When aluminum substituting for silicon neighboring arsenic substituting for silicon (Al_{Si}–As_{Si}) in alpha-quartz silicon dioxide (charge +1, spin 1/2, about C1 symmetry, nucleus: As with 4 O at 1.65 to 1.68 Å, part of the defect, 4.05 Å from the atom with the most spin) is calculated with DD-PBE0 on HSE06 geometries (remark: HSE06, which gave the structure, may spread the hole too far; the isotropic part lacks core polarization), the ⁷⁵As isotropic hyperfine coupling constant a_iso is -0.69 MHz and the axial component T of the As-75 hyperfine tensor (A∥ = a_iso + 2T) is 0.20 MHz. We ran DFT-r2SCAN on a Zn atom (bonded to 4 O; 2.56 Å from the defect) at interstitial H (charge -1; as a hydroxyl; nearest metals Zn at 2.6 Å, Zn at 2.7 Å, Zn at 2.8 Å, In at 2.9 Å and In at 3.3 Å) in InGaZnO₄ (amorphous, quench rate = 270 K/ps) (remark: such values missed their lab check; a learned potential made the glass; metals trap two of the electrons, and in HSE06 such forms are almost never as stable as charge +1; includes a lasting rearrangement of the glass) and found that its ⁶⁷Zn NMR quadrupolar coupling parameter C_Q is 33.4 MHz and its quadrupolar asymmetry is 0.29. When the gas-phase electron-impact dissociative ionization CuF(NH₂) + e⁻ → F⁺ + Cu(NH₂) + 2e⁻ is calculated with CCSD(T)//ωB97X-D3(BJ) (remark: not checked against measurements), the thermodynamic threshold (T = 0 K) is 21.49 eV. We ran transition-state theory on HSE06-D3(BJ)//r2SCAN+rVV10 on the etch step (*O)2(*SiF)SiF + HF(g) → (*O)2SiF2 + *SiHF (HF breaking the Si-Si dimer bond; O inserted in two of its back bonds) on Si(100)-(2×1):F with one F per dimer atom (cell area 1.18 nm²) (remark: r2SCAN+rVV10 missed its lab check on barriers) and found that its log₁₀[r(1 Torr, 25 °C)/s⁻¹] for reaction from the gas phase (r per free site) is -21.9, its log₁₀[r(1 Torr, 250 °C)/s⁻¹] for reaction from the gas phase (r per free site) is -11.3, its log₁₀[r(1 Torr, 600 °C)/s⁻¹] for reaction from the gas phase (r per free site) is -5.5, its log10(k/s⁻¹) for barrier crossing from the adsorbed state at 25 °C is -15.3 and its log10(k/s⁻¹) for barrier crossing from the adsorbed state at 250 °C is -3.4. When SiH₂I* ⟶ SiH₂* + I* at the Si-terminated (011) facet of PtSi (lattice constants b < a < c) is calculated with r2SCAN+rVV10//rev-vdW-DF2 (remark: not checked against measurements), the surface reaction energy ΔE, each adsorbate in its own cell is -0.45 eV. When gaseous AlMe2(O2CH)⁺ (doublet, cation of: (formato)dimethylaluminium) is calculated with ωB97X-D3(BJ), the min. Al-C distance (centre to ligand) is 1.924 Å, the center-to-ligand d_max(Al–C) is 2.201 Å, the Al–O distance (center to ligand) is 1.861 Å, the ∠C–Al–C is 103 degrees, the smallest angle between Al–C and Al–O bonds at the same Al atom is 106 degrees and the ∠(C–Al–O)_max is 133 degrees. We ran collision-limit rate theory on ωB97M-V//ωB97X-D3(BJ) on gas-phase ligand exchange between Ni(CH2CHCH2)Cp and AlH(CH₃)₂ to form NiHCp and Al(CH₂CHCH₂)(CH₃)₂ (remark: not checked against measurements; no saddle was found, and the real rate may be far lower; needs a change of spin, so may be far slower) and found that its log10 of an upper bound on the reaction probability per collision (100 °C, triplet path, high-pressure limit) is -8.8, its log10 of an upper bound on the reaction probability per collision (200 °C, triplet path, high-pressure limit) is -6.5, its log10 of an upper bound on the reaction probability per collision (300 °C, triplet path, high-pressure limit) is -5.0 and its log10 of an upper bound on the reaction probability per collision (400 °C, triplet path, high-pressure limit) is -4.0. We ran ωB97M-V/SMD//B3LYP-D4 on hydrolytic Hf–N bond scission by H2O in aqueous solution (oxidised hafnium nitride surface modelled as a Hf(OH)₃-NH₂ cluster) (hydrolytic cleavage in neat water with 3 additional explicit waters) (remark: this method missed its lab check; includes the metal's uptake of water; the metal may hold too few waters) and found that its Gibbs free energy of association of the separated reactants into the reactant complex at 25 °C is -132.1 kJ mol⁻¹, its transition-state Gibbs energy with respect to the separated reactants (Hf–N scission, 25 °C) is -76.6 kJ mol⁻¹ and its Gibbs free energy of the product complex relative to the separated reactants at 25 °C is -117.6 kJ mol⁻¹. When the fourth transition state in the aqueous cleavage of the Si-N bond of Si(NH2)2F-NHSiH3 (a cluster model of silicon nitride) by water (helped by H3PO4) (3 further explicit waters, etchant at 1 mol/L, associative path; at this point: 2 H transfers) is calculated with ωB97M-V/SMD//B3LYP-D4, the Wiberg bond order between the central Si and the leaving N is 0.62, the q_IAO(central Si) is 1.80 e and the intrinsic atomic orbital (IAO) charge of the departing nitrogen is -1.16 e. When O-vacancy defect near the interface between Al₂O₃ and Si(001) (0.2 Å into the amorphous Al2O3 from interface 1, the upper (001) face of Si against Al2O3, total charge 0, reaction: among the atoms of the O vacancy + H2, a step that breaks Si-Si, Al-O, O-Al, O-Al and H-H and forms Si-H, Si-H, Si-H and Al-H) is calculated with r2SCAN+rVV10 (remark: one path at one site in one model; a more direct path may be much lower; not checked against measurements), the ETS relative to neutral site + H₂(g) is 1.87 eV. When the gas-phase reaction Nb(NtBu)H3 → Nb(NtBu)H2 + H is calculated with a collision-limit estimate on ωB97M-V//PBE0-D3(BJ) (remark: not checked against measurements), the upper limit of log10 k∞ (k∞ in s⁻¹) at 200 °C is -15.7, the upper limit of log10 k∞ (k∞ in s⁻¹) at 300 °C is -9.9 and the upper limit of log10 k∞ (k∞ in s⁻¹) at 400 °C is -5.9. We ran PBEsol on rescaled r2SCAN geometries on an extra F atom in amorphous W2N (in one cell, at the highest saddle of the easiest endless path, with nearby atoms W 2.06, W 2.08, W 2.26, W 2.51 Å away, without zero-point energy) (remark: not checked against measurements; a cell of the glass isn't fully settled; a most stable site has a host atom moved to another place, and a lower one may have been missed; for H in metallic glasses such barriers are mostly above the measured ones; a learned potential made the glass) and found that its diffusion activation energy ED is 2.58 eV. We ran transition-state theory on r2SCAN+rVV10 on the reaction MeSH → CH3S* + H* (by C-H scission; MeSH = methanethiol) on bare W(110) (1.13 nm² cell, gas at 10 Pa) (remark: this method missed its lab check on sticking probabilities; with estimated vibrations) and found that its log10 of the pre-exponential factor for the reaction from the adsorbed state in s⁻¹ at 250 °C is 13.8 and its log10 of the first-order rate constant for reaction of the adsorbed species, in s⁻¹, at 250 °C is 7.1. We ran r2SCAN+rVV10//rev-vdW-DF2 on the reaction MoOI2* → MoOI* + I* on Mo(110) precovered with 10.7 O per nm² (1.12 nm² cell) (remark: the same calculation in rev-vdW-DF2 missed its lab check on clean surfaces' barriers; the layer rearranges into a higher form than its reference, and a lower one may exist; an adsorbed state may be short-lived; the layer has a lower arrangement that the search missed; the barrier may be too high, as the path starts above the reactants' lowest state; no saddle, and the path may rise further) and found that its peak energy of the proposed reaction pathway with respect to the adsorbed reactant is 2.01 eV. We ran PBEsol on rescaled r2SCAN geometries on a freestanding (101̄0) thin film (t = 1.27 nm) of TaN (tantalum mononitride) (P6̄m2, #187) ([0001] transport at 300 K, 10 atomic planes, top and bottom surfaces differ, upper one terminated by Ta) (remark: not checked against measurements; a slightly lower magnetic state may exist) and found that its width-normalized ballistic conductance is 5.98 G₀/nm, its area-normalized ballistic conductance is 0.366 ×10¹⁵ S/m², its ballistic conductance per area normalized to the bulk value is 11.5 and its CRTA conductivity divided by the bulk value at identical τ is 9.88. We ran r2SCAN+rVV10 on the reaction Si-CH3 + HF → Si-F + CH4 of one molecule with one Si-CH3 bond in carbon-doped oxide (SiCOH) with one CH3 per Si (amorphous Si₂₂C₂₂O₃₃H₆₆ model) (post-reaction structure, single representative site, starting from Si-C length 1.84 Å, attacked Si coordination 3 O + 1 C, leaving C coordination 3 H + 1 Si, angles at C of 110, 111 and 113 deg to the bond) (remark: the glass is a bond-switching model) and found that its separation between the Si under attack and the incoming molecule's F is 1.59 Å. We ran HSE06 (relaxed in HSE06) on H interstitial in amorphous In-Zn-O (In:Zn = 1:3) (remark: a learned potential made the glass; not checked against measurements; the RPA puts such levels lower in energy; some of its traps are shallow in r2SCAN, and may ionise in a larger cell) and found that its σ of ε(+1/-1) over sites is 0.20 eV, its std. dev. of ε(+1/-1) across sites, each charge state taken after any hop to lower energy is 0.21 eV and its standard deviation of ε(+1/-1) across sites (hydride only for q = -1) is 0.16 eV. When the gas-phase ion-pair formation e⁻ + InMe2(dmae) → InMe(dmae)⁺ + CH3⁻ + e⁻ (dmae: 2-dimethylaminoethoxo) is calculated with PBE0-D3(BJ)//ωB97X-D3(BJ) (remark: not checked against measurements), the thermodynamic threshold (T = 0 K) is 8.19 eV. When an In atom (neighbours O at 2.09, 2.13 and 2.15 Å; H at 2.02 Å; nearest metal Zn at 2.96 Å; 1.73 Å from the defect) with the most spin in its sphere at an O vacancy holding one H (charge 0; as H on metal; the missing O was bonded to 3 In; nearest metals In at 1.7 Å, Zn at 2.4 Å, In at 2.5 Å, Zn at 2.5 Å and Zn at 3.2 Å) in amorphous In-Zn-O with In:Zn = 2:1 is calculated with LAK on r2SCAN geometries (remark: not checked against measurements; a learned potential made the glass; the structure isn't a minimum in HSE06; it may ionize in a larger cell; the isotropic part lacks core polarization; this form is never the stable one in HSE06), the a_iso(¹¹⁵In) is 3583 MHz, the smallest-magnitude eigenvalue of the In-115 hyperfine matrix is 3464 MHz, the ¹¹⁵In hyperfine interaction along the principal axis of second-strongest coupling is 3472 MHz and the largest-magnitude principal value of the ¹¹⁵In hyperfine tensor is 3813 MHz. We ran DFT-PBEsol on Sn in the Σ = 5 (310) symmetric tilt boundary of fcc Rh, tilt axis [001] (solute coverage of 1.09 nm⁻²) (remark: the same calculation in r2SCAN missed its lab check) and found that its segregation energy at the most stable site, relative to the most stable site in bulk Rh (negative = bound) is -0.64 eV. When an isolated pair of neutral Sr and Os atoms (lowest electronic state found, relative to the separate atoms) is calculated with scalar-relativistic r2SCAN (remark: not checked against measurements; lacks spin-orbit coupling, which matters here), the interaction potential at an internuclear distance of 1.1 Å is 139.6 eV, the interaction potential at an internuclear distance of 1.2 Å is 86.60 eV, the interaction potential at an internuclear distance of 1.3 Å is 53.52 eV, the interaction potential at an internuclear distance of 1.4 Å is 32.58 eV, the interaction potential at an internuclear distance of 1.5 Å is 19.33 eV and the interaction potential at an internuclear distance of 1.6 Å is 11.06 eV. We ran r2SCAN + Kubo-Greenwood on PBEsol geometries on a random distribution of interstitial oxygen in CoSi₂ (cobalt disilicide) (Fm3̄m, #225) (2.9 defects per 100 lattice sites, static lattice, directionally averaged) (remark: not checked against measurements) and found that its residual resistivity ρ0 is 27.6 uOhm cm and its concentration-normalised residual resistivity of the defects is 9.5 μΩ cm per % of sites. We ran r2SCAN-D4//ωB97X-D3(BJ) on gaseous Ti(NH2)2⁻ (doublet, anion of: diamidotitanium) and found that its ΔE_elec (quartet − doublet) is 0.28 eV. When substitutional fluorine (F_{Cu}) in Cu (copper) (Fm3̄m, #225) is calculated with DFT-PBEsol (remark: not checked against measurements), the formation energy above that of the most favorable F site is 0.00 eV.